{"compound": "CsGaSe2", "space_group": "C2/c, No. 15", "method": "SCAN+rVV10", "hole mass (harmonic mean over directions) [m_e]": 1.294}
{"compound": "SrLaBiS", "space_group": "R3m, No. 160", "method": "r²SCAN", "hole mass (harmonic mean over directions) [m_e]": 0.388}
{"compound": "YHfSbO6", "space_group": "P312, No. 149", "method": "r²SCAN", "remark": "doubtful", "hole mass (harmonic mean over directions) [m_e]": 2.906}
{"compound": "CuNb3O8", "space_group": "C2/c, No. 15", "method": "r2SCAN+D3(BJ)", "hole mass (harmonic mean over directions) [m_e]": 2.610}